Calculations on CsNaMg2Sb2 [P-3m1] with HSE06 yield an elastic Debye temperature of 209.8 K.